{"formula": "amorphous InGaZnO4", "case": "Zn atom (bonded to 4 O at 1.92 to 2.00 Å), defect-free, quenched sample 8", "xc": "DFT-r2SCAN", "remark": "such values missed their lab check; a learned potential made the glass", "QCC C_Q for Zn-67 [MHz]": -15.2, "η_Q": 0.85}